Compound; Space group; System; Functional; Remark; Result
MnFeP2Te6; -; sheet; LDA; -; "density of states within about 0.4 eV of the Fermi energy 0.730 states/eV per atom; spin polarization near the Fermi level -25.69 %; maximum local spin moment 2.622 Bohr magnetons"
Hf3CN2; P6322; -; LDA; -; density of states within about 0.4 eV of the Fermi energy 0.271 states/eV per atom
diamond-cubic Ge; Fd-3m; -; revPBE; -; density of states within about 0.4 eV of the Fermi energy 0.029 states/eV per atom
WVS4; P-6m2, hexagonal; P dopant on a S site (next to 3 V), with 25% phosphorus; PBE+D3(BJ); -; "density of states within about 0.4 eV of the Fermi energy 0.564 states/eV per atom; total spin moment per cell 0.000 Bohr magnetons; maximum local spin moment 0.000 Bohr magnetons"
Heusler MnNi2Sb; Fm-3m, cubic; Ge dopant on a Sb site, site fraction 1/8; r²SCAN; -; "density of states within about 0.4 eV of the Fermi energy 0.490 states/eV per atom; spin polarization near the Fermi level -13.76 %; total spin moment per cell 34.96 Bohr magnetons; maximum local spin moment 3.859 Bohr magnetons"
Ge3Si2C; P3m1, trigonal; Al dopant on a Ge site (site 2 of 3), with 16.7% aluminum; GGA-PBEsol; -; density of states within about 0.4 eV of the Fermi energy 0.162 states/eV per atom
hexagonal TiB2; -; -; vdW-DF-C09; -; density of states within about 0.4 eV of the Fermi energy 0.127 states/eV per atom
Al; I4/mmm; -; RPBE; -; "density of states within about 0.4 eV of the Fermi energy 0.408 states/eV per atom; highest Γ-point phonon frequency of the simulation cell 309.7 cm-1"
CaMgHfGe2; Cmmm, orthorhombic; -; GGA-PBEsol; -; density of states within about 0.4 eV of the Fermi energy 0.345 states/eV per atom
rock-salt HfN; Fm-3m; neutral N interstitial, 32-atom cell; PBE+rVV10L; -; density of states within about 0.4 eV of the Fermi energy 0.290 states/eV per atom
RuAl2; P4/mmm, tetragonal; Ga dopant on an Al site, site fraction 1/16; GGA-PBEsol; -; density of states within about 0.4 eV of the Fermi energy 0.371 states/eV per atom
TiVCo2Si2; Pmn21, orthorhombic; -; r²SCAN; -; density of states within about 0.4 eV of the Fermi energy 0.702 states/eV per atom
HfTaSi2; R-3m; neutral Si vacancy, 28-atom cell; GGA-PBE; -; density of states within about 0.4 eV of the Fermi energy 0.410 states/eV per atom
TiTaC2; P4/mmm, tetragonal; Nb dopant on a Ta site, site fraction 1/8; GGA-PBE; doubtful; density of states within about 0.4 eV of the Fermi energy 0.278 states/eV per atom
TiMo3S8; P-6m2; Nb substituting for Mo (site 2 of 2), 16.7% Nb; r2SCAN+rVV10; -; density of states within about 0.4 eV of the Fermi energy 0.221 states/eV per atom
NaAgSc2Te4; P4/mmm, tetragonal; I dopant on a Te site (next to 2 Ag and 4 Sc), site fraction 1/16; r²SCAN; -; density of states within about 0.4 eV of the Fermi energy 0.261 states/eV per atom